Computed values

| Formula | Symmetry | System | Method | Remark | Result |
|---|---|---|---|---|---|
| BrCl₂Cu₂HgI | P1, #1 | +1.6% biaxial strain in the (001) plane, other dimensions held | GFN1-xTB (tight binding) | - | strain-induced change in total energy 1.864 meV per atom; mean in-plane stress σ∥ (positive = tensile) 0.637 GPa |
| NbO₄Sb | Cmc2₁, #36 | +1.6% biaxial strain in the (001) plane, other dimensions held | DFT-PBEsol | - | strain-induced change in total energy 5.482 meV per atom; mean in-plane stress σ∥ (positive = tensile) 3.845 GPa |
| CsKNa₂Te₂ | P4mm, #99 | +2.4% biaxial strain in the (110) plane | DFT-r2SCAN | - | strain-induced change in total energy 4.164 meV per atom; mean in-plane stress σ∥ (positive = tensile) 0.690 GPa |
| AsB₄N₂P | R3m, #160 | +2.4% uniaxial strain along [11-20], other dimensions held | GFN1-xTB (tight binding) | - | strain-induced change in total energy 6.387 meV per atom; uniaxial stress (+ tensile, − compressive) 8.867 GPa |
| MgZn2O3 | I4/mmm | +0.8% biaxial strain in the (001) plane | MS-B86bl | - | strain-induced change in total energy 0.544 meV per atom; mean in-plane stress σ∥ (positive = tensile) 1.860 GPa |
| ditantalum pentoxide | Cmmm, #65 | -1% biaxial strain in the (001) plane | DFT-PBEsol | - | strain-induced change in total energy 5.678 meV per atom; mean in-plane stress σ∥ (positive = tensile) -6.336 GPa |
| KMg₄Sb₃ | R3̄m, #166 | +2% biaxial strain in the (0001) plane | MACE-MPA-0+D3(BJ) (machine-learned potential) | - | strain-induced change in total energy 5.136 meV per atom; mean in-plane stress σ∥ (positive = tensile) 1.384 GPa |
| τ-manganese aluminum | - | +1% uniaxial strain along [100], other dimensions held | DFT-HSE06 | doubtful | strain-induced change in total energy 0.958 meV per atom; uniaxial stress (+ tensile, − compressive) 1.961 GPa |
| Ga2SeTe2 | Cc | -0.5% biaxial strain in the (010) plane | MACE-MPA-0 (machine-learned potential) | - | strain-induced change in total energy 0.244 meV per atom; mean in-plane stress σ∥ (positive = tensile) -0.255 GPa |
| hexagonal cadmium(II) selenide | - | +2.25% shear strain between [1-100] and [0001] | bond-order (force field) | - | strain-induced change in total energy 0.718 meV per atom; shear stress τ 0.404 GPa |
| Li3Ga | Fm-3m | -3.6% biaxial strain in the (110) plane, other dimensions held | PET-OMat-S (machine-learned potential) | - | strain-induced change in total energy 9.602 meV per atom; mean in-plane stress σ∥ (positive = tensile) -2.890 GPa |
| AgBaBiSr | F4̄3m, #216 | +1.5% biaxial strain in the (111) plane | DFT-PBEsol | - | strain-induced change in total energy 2.860 meV per atom; mean in-plane stress σ∥ (positive = tensile) 0.904 GPa |
| 4H-SiC | P63mc | +1.5% shear strain between [0001] and [1-100] | non-SCC DFTB (tight binding) | - | strain-induced change in total energy 1.233 meV per atom; shear stress τ 2.497 GPa |
| Al3GaC2O2 | Fmm2 | -1.6% uniaxial strain along [010] | DFT-r2SCAN | - | strain-induced change in total energy 2.216 meV per atom; uniaxial stress (+ tensile, − compressive) -3.920 GPa |
| BiInO₈Ta₂ | P1̄, #2 | -0.8% biaxial strain in the (001) plane | DFT-r2SCAN | - | strain-induced change in total energy 1.329 meV per atom; mean in-plane stress σ∥ (positive = tensile) -2.130 GPa |
| As₂S₅SeSn₃ | P1, #1 | -0.5% biaxial strain in the (010) plane | PET-OMAD-S (machine-learned potential) | - | strain-induced change in total energy 0.146 meV per atom; mean in-plane stress σ∥ (positive = tensile) -0.196 GPa |
| YLu3Zr2P6 | Amm2 | -1.5% biaxial strain in the (010) plane | PET-OMAD-S (machine-learned potential) | - | strain-induced change in total energy 7.577 meV per atom; mean in-plane stress σ∥ (positive = tensile) -4.290 GPa |
| GeMgRb₂Te₄ | I4̄2m, #121 | +0.8% biaxial strain in the (100) plane | MACE-MPA-0 (machine-learned potential) | - | strain-induced change in total energy 0.472 meV per atom; mean in-plane stress σ∥ (positive = tensile) 0.249 GPa |
| AISe | R3̄m, #166 | +1.5% biaxial strain in the (11-20) plane | MACE-MPA-0 (machine-learned potential) | - | strain-induced change in total energy 2.732 meV per atom; mean in-plane stress σ∥ (positive = tensile) 1.235 GPa |
| BCo₂Ga₂La | P4/mmm, #123 | +2.25% shear strain between [100] and [001] | PET-OMat-S (machine-learned potential) | - | strain-induced change in total energy 1.836 meV per atom; shear stress τ 1.687 GPa |
| TlInSeCl6 | I-4 | -2.4% uniaxial strain along [001], other dimensions held | DFT (LDA) | - | strain-induced change in total energy 1.885 meV per atom; uniaxial stress (+ tensile, − compressive) -1.084 GPa |
| As₂Ba₃N₈O₆P₄ | P1̄, #2 | +1.2% uniaxial strain along [001] | MACE-MPA-0 (machine-learned potential) | - | strain-induced change in total energy 0.851 meV per atom; uniaxial stress (+ tensile, − compressive) 1.613 GPa |
| chalcopyrite copper aluminum selenide | - | +1.5% uniaxial strain along [110] | DFT (LDA) | - | strain-induced change in total energy 1.229 meV per atom; uniaxial stress (+ tensile, − compressive) 1.264 GPa |
| orthorhombic barium silicide | Pnma, #62 | +1.5% uniaxial strain along [001], other dimensions held | DFT-PBEsol | - | strain-induced change in total energy 1.214 meV per atom; uniaxial stress (+ tensile, − compressive) 0.920 GPa |
| BeGe₂MgP₄ | I4̄, #82 | -3.6% biaxial strain in the (001) plane | vdW-DF3-opt2 | - | strain-induced change in total energy 20.50 meV per atom; mean in-plane stress σ∥ (positive = tensile) -4.836 GPa |
| half-Heusler GeHfPt | F4̄3m, #216 | +2.4% biaxial strain in the (111) plane | DFT-PBEsol | - | strain-induced change in total energy 18.14 meV per atom; mean in-plane stress σ∥ (positive = tensile) 6.536 GPa |
| AlAs₂Ga₄P₃ | R3m, #160 | +3% biaxial strain in the (10-10) plane | GFN1-xTB (tight binding) | - | strain-induced change in total energy 15.23 meV per atom; mean in-plane stress σ∥ (positive = tensile) 3.437 GPa |
| CsRbGeCl4 | I4mm | -1% uniaxial strain along [110] | DFT (LDA) | - | strain-induced change in total energy 0.258 meV per atom; uniaxial stress (+ tensile, − compressive) -0.281 GPa |
| GaIn₃S₃Te | Pm, #6 | +1.5% biaxial strain in the (001) plane | r²SCAN+D3(BJ) | - | strain-induced change in total energy 1.970 meV per atom; mean in-plane stress σ∥ (positive = tensile) 0.805 GPa |
| CdZn3Se2Te2 | R3m | +2.25% uniaxial strain along [11-20], other dimensions held | DFT-PBEsol | - | strain-induced change in total energy 3.304 meV per atom; uniaxial stress (+ tensile, − compressive) 1.752 GPa |
| Al₃PSb₂ | I4̄m2, #119 | -3% biaxial strain in the (001) plane | DFT-r2SCAN | - | strain-induced change in total energy 16.04 meV per atom; mean in-plane stress σ∥ (positive = tensile) -3.380 GPa |
| Co₄GeMn₃ | I4/mmm, #139 | +1.6% biaxial strain in the (100) plane | PET-OMat-S (machine-learned potential) | - | strain-induced change in total energy 6.832 meV per atom; mean in-plane stress σ∥ (positive = tensile) 5.698 GPa |